DFT results

Calculations on the (0 1 0) facet of As2Ca (space group No. 11) (7.5 Å film) with BLYP+D3(BJ) yield a computed electronic band gap of 0.00 eV.

With HSE12s, we obtain for Ba3Mn2S6 (space group No. 69) a maximum atom-resolved spin moment of 4.108 Bohr magnetons.